First-principles data

compound	space group	system	theory	remark	result	measured
gray antimony (Sb)	-	(0001) slab, 11.0 Å film	DFT (r2SCAN)	-	specific surface energy 0.2 J m-2	-
monoclinic GaTe	C2/m	-	PBE0@PBE	-	computed band gap 1.9 eV	band gap = 1.66 eV (layered, 300 K)
InAuSe2	-	sheet	DFT (PBEsol)	doubtful	E_vac − E_F 4.5 eV	-
InBP2	R3m	-	DFT-LDA	-	a-axis lattice constant 3.605 Å; unit-cell parameter c 18.68 Å	-
Ga	Cmce	(010) surface, 3.8 Å film	PET-MAD-S 1.6 (machine-learned potential)	-	specific surface energy 0.7 J m-2	Ga (Cmce): mean surface energy = 0.77 J/m² (293 K)
Nb2SrLi2O7	Cmcm	F(O) defect (site 1 of 4), 1 in 14	DFT (PBEsol)	-	a-axis lattice constant 17.76 Å; b-axis lattice constant 5.640 Å; unit-cell parameter c 5.620 Å; ⟨d⟩ from the doped site to its 3 NNs 2.143 Å; lattice volume change on a per-atom basis 0.754 %	-
Sn2TaSe6	P-3m1	Sc(Sn) defect, 1 in 8	PBE+D3(BJ)	-	a-axis lattice constant 3.693 Å; unit-cell parameter c 18.18 Å; ⟨d⟩ from the doped site to its 6 NNs 2.676 Å; lattice volume change on a per-atom basis -0.955 %	-
TaNbC2	R-3m	(11-20) surface, 4.7 Å film	DFT-LDA	-	average DOS within approximately ±0.2 eV of the Fermi level 0.599 states/eV per atom	-
Pt2Si3C3Sn2	P3m1	neutral C vacancy (next to 3 Si), 40-atom cell	DFT (PBEsol)	-	average DOS within approximately ±0.4 eV of the Fermi level 0.309 states/eV per atom	-
Zn6Sr3As2PSb3	P31m	-	PET-OMAD-S (machine-learned potential)	-	formation energy -0.5 eV/atom	-
GaInN2	P3m1	Zn(Ga) defect, 1 in 9	AM05	doubtful	M_tot per cell 0.000 Bohr magnetons; max. atomic spin moment m_s 0.000 Bohr magnetons	-
wurtzite ZnSe	P63mc	(10-10) surface, 7.0 Å film	PBEsol+D3(BJ)	-	computed band gap 1.9 eV	bulk ZnSe (wurtzite, P63mc): band gap = 2.8 eV
MoTiS4	P-6m2	-	DFT (PBE)	doubtful	average DOS within approximately ±0.4 eV of the Fermi level 0.211 states/eV per atom	-
ZnP2	-	(001) film, about 14 Å thick, with Sb for the outermost P	DFT (PBEsol)	-	nearest-neighbor distance averaged over all atoms 2.256 Å; thickness d from the bottommost to the topmost atom 12.74 Å; shortest interatomic distance between a substituted site and the remainder of the film 2.482 Å	-
Ni2LaGe2	I4/mmm	(100) slab, 6.2 Å film	PW91	-	E_vac − E_F 3.6 eV	-
Pt2Si	P-62m	-	DFT (PBEsol)	-	a-axis lattice constant 6.491 Å; unit-cell parameter c 3.544 Å; mass per unit volume 16.11 g/cc; nearest-neighbor distance averaged over all atoms 2.420 Å; mean bond length at the Pt site for 4-fold coordination 2.542 Å	a = 6.525, c = 3.603 Å (C22), density = 16.271 g/cm³ (β, Fe2P type, X-ray density)
rhombohedral Ca3SiO5	-	v(Ca)× defect (site 1 of 3), 27-atom cell, from the pure elements	DFT (PBEsol)	-	defect formation enthalpy ΔH_f 8.0 eV	-
AsPV2O8	Amm2	-	SevenNet-0 (machine-learned potential)	-	shear modulus (VRH average) 41.05 GPa; VRH-averaged elastic modulus E 106.2 GPa; highest zone-center phonon frequency of the computed cell 965.4 1/cm; mixing enthalpy with respect to Cmcm PVO4 and Cmcm AsVO4 7.166 meV atom⁻¹	-
Ta4Co2N	Fd-3m	neutral C interstitial, 28-atom cell, from the pure elements	PET-OMat-S (machine-learned potential)	-	defect formation enthalpy ΔH_f 0.1 eV	-
AuNb3	Fm-3m	-	DFT (PBE)	-	average DOS within approximately ±0.4 eV of the Fermi level 1.031 states/eV per atom; orientationally averaged unscreened plasma frequency 4.964 eV; bulk resistivity × MFP, directional mean 8.346 10⁻¹⁶ Ω m²; mixing enthalpy (reference states: Nb and Au, both in space group Im-3m) 44.97 meV atom⁻¹	-
Y2Sc3N5	I4/mmm	(110) slab, 9.4 Å film	DFT (PBE)	-	specific surface energy 0.9 J m-2	-
MoS2	-	sheet	MS2	doubtful: it includes the strain energy of another functional's geometry	formation energy -0.9 eV/atom	-
Al8YTb	Imm2	-	DFT (r2SCAN)	-	formation energy -0.4 eV/atom	-
Sn2SiGe3	Cmc2_1	-	PET-MAD-S 1.6 (machine-learned potential)	-	volume per atom 26 Å³ per atom	-